First-principles data

| Formula | Method | Remark | Reaction energy (each species adsorbed separately) [eV] |
|---|---|---|---|
| rearrangement of adsorbed Ta(NH2)I2 to adsorbed Ta(HI)(NH)I on the N-terminated (10-11) surface of ε-TaN | RPBE//rev-vdW-DF2 | this method puts whole depositions too far uphill | 1.27 |